Calculated properties

* LuIrSi (Pnma): PBE energy of formation -1.1 eV/atom
* SrCuAs (P6$_{3}$/mmc): r2SCAN energy of formation -0.9 eV/atom
* AgTaS$_{3}$ (Cmcm): HSE06 energy of formation -0.8 eV/atom
* CeRh$_{3}$B (Pm-3m): PBE energy of formation -0.8 eV/atom
* K$_{2}$Co$_{2}$O$_{5}$ (C2/m): r2SCAN+U energy of formation -1.2 eV/atom
* Sr$_{2}$MnGeO$_{6}$ (Fm-3m): r2SCAN+U energy of formation -2.5 eV/atom
* W$_{3}$Re$_{3}$Be$_{2}$Si (P-62m): r2SCAN energy of formation -0.1 eV/atom
* BaMgZn$_{4}$P$_{4}$ (P-3m1): r2SCAN energy of formation -0.6 eV/atom
* YRh$_{3}$ (R-3m): PBE energy of formation -0.6 eV/atom
* Ra$_{2}$MnO$_{4}$ (Fmm2): r2SCAN+rVV10 energy of formation -2.6 eV/atom
* BeCo$_{2}$O$_{4}$ (Pnma): r2SCAN+U energy of formation -1.7 eV/atom
* Mg$_{2}$PtCuIn$_{2}$ (C2): PBE energy of formation -0.3 eV/atom